First-principles data

According to BEEF-vdW on rev-vdW-DF2 geometries, an ordered monolayer of the carboxylic acid C19H38O2 (R-COOH → RCOO* + ½ H2, R = octadecyl) on pristine Cu(111) (remark: not checked against measurements; a small difference, which magnifies errors) has a grafting energy per additional molecule between grafting densities of 3.64 and 4.55 nm⁻² (negative = favourable) of -1.6 eV and a grafting energy per additional molecule between grafting densities of 4.55 and 5.21 nm⁻² (negative = favourable) of -1.6 eV.

At the ωB97X-D3(BJ) level, gaseous ICl2⁺ (singlet, cation of: iodine dichloride) shows a Hirshfeld partial charge on iodine of 0.75 e and a Hirshfeld (stockholder) charge of each Cl atom of 0.12 e.

At the transition-state theory on r2SCAN+rVV10 level, the reaction C2H5O* → C2H4 + OH* at a full inhibitor layer of ethanol (bound by EtOH + OH* → C2H5O* + H2O; 5.6 per nm²) on Cu2O(100) with 5.6 bridging OH/nm² (model of native copper oxide) (slab cell with a surface area of 1.43 nm²) (remark: this method missed its lab check on layers' densities and losses) shows a log10 of the first-order rate constant for desorption of the gaseous product in s⁻¹ at 250 °C of 13.0.

According to PW6B95-D3(BJ)//ωB97X-D3(BJ), the MoO2F + HF abstraction channel of the gas-phase H + MoO2F2 reaction (remark: the same calculation in ωB97M-V missed its lab check on activation energies) has an activation enthalpy at 298 K relative to the separated reactants on the doublet surface of 51.0 kJ/mol.